First-principles data

Compound; Space group; experiment; Theory; Result
GdPt; Pnma; -; HSEsol; spin moment at the Gd site 7.05 μB
Pd3Si; Pnma, #62; formation enthalpy -0.655 eV/atom (298 K); revTPSS; ΔE_f -0.65 eV per atom
Nb5Ge3; I4/mcm, #140; a = 10.165, c = 5.135 Å (tetragonal, X-ray diffraction); DFT-r2SCAN; c-axis length 5.140 Å
chromium arsenide (CrAs); Pnma, #62; -; DFT-r2SCAN; energy required to separate the solid into free neutral atoms 3.58 eV per atom